First-principles data

Within r2SCAN+rVV10, RbKCrS3 (C2/c) is found to have an electron density-of-states effective mass of 2.5 m_0, an effective conduction band density of states (300 K) of 9.7e+19 per cm³, an energy separation to the next conduction band of the same spin of 0.19 eV, an energy offset to the CBM of the other spin channel of 1.37 eV, a valence-band hole effective mass of 3.0 m_0 and a valence-band density-of-states effective mass of 3.6 m_0.
Within r2SCAN+U, Li₃Cu₂FeO₆ (C2/m, monoclinic) is found to have an electron density-of-states effective mass of 7.4 m_0, an effective conduction band density of states (300 K) of 5.1e+20 per cm³, an energy separation to the next conduction band of the same spin of 0.03 eV, a valence-band hole effective mass of 2.3 m_0, a valence-band density-of-states effective mass of 4.7 m_0 and an effective density of states in the valence band at 300 K of 2.6e+20 per cm³.
Bi2ScCrO6 (P21/c) was studied in r2SCAN+U, where its electron density-of-states effective mass equals 0.63 m_0, its effective conduction band density of states (300 K) equals 1.3e+19 per cm³, its energy separation to the next conduction band of the same spin equals 0.41 eV, its valence-band hole effective mass equals 1.8 m_0, its valence-band density-of-states effective mass equals 1.7 m_0 and its effective density of states in the valence band at 300 K equals 5.6e+19 per cm³.
K3LaBi2S6 (C2/m) was studied in r2SCAN+rVV10, where its electron density-of-states effective mass equals 1.4 m_0, its effective conduction band density of states (300 K) equals 4e+19 per cm³, its energy difference between the first and second conduction bands equals 0.74 eV, its valence-band hole effective mass equals 1.7 m_0, its valence-band density-of-states effective mass equals 6.7 m_0 and its effective density of states in the valence band at 300 K equals 4.4e+20 per cm³.
Li₂ScPuO₆ (R3, rhombohedral) was studied in r2SCAN meta-GGA, where its electron density-of-states effective mass equals 13 m_0, its effective conduction band density of states (300 K) equals 1.2e+21 per cm³, its energy separation to the next conduction band of the same spin equals 0.02 eV, its valence-band hole effective mass equals 2.8 m_0, its valence-band density-of-states effective mass equals 8.8 m_0 and its effective density of states in the valence band at 300 K equals 6.6e+20 per cm³.
CaNiSnO(PO4)2 (Pnma) was studied in r2SCAN+U, where its electron density-of-states effective mass equals 0.58 m_0, its effective conduction band density of states (300 K) equals 1.1e+19 per cm³, its energy separation to the next conduction band of the same spin equals 0.37 eV, its valence-band hole effective mass equals 7.9 m_0, its valence-band density-of-states effective mass equals 9.7 m_0 and its effective density of states in the valence band at 300 K equals 7.6e+20 per cm³.
Within r2SCAN+U, Rb₂KMoO₄ (C2, monoclinic) is found to have an electron density-of-states effective mass of 0.91 m_0, an effective conduction band density of states (300 K) of 2.2e+19 per cm³, an energy separation to the next conduction band of the same spin of 0.23 eV, a valence-band hole effective mass of 8.4 m_0, a valence-band density-of-states effective mass of 7.7 m_0 and an effective density of states in the valence band at 300 K of 5.4e+20 per cm³.
K₂NaFeH₆ (C2/c, monoclinic) was studied in r2SCAN meta-GGA, where its electron density-of-states effective mass equals 3.5 m_0, its effective conduction band density of states (300 K) equals 1.6e+20 per cm³, its energy separation to the next conduction band of the same spin equals 0.00 eV, its valence-band density-of-states effective mass equals 32 m_0, its effective density of states in the valence band at 300 K equals 4.5e+21 per cm³ and its energy separation to the next valence band of the same spin equals 0.00 eV.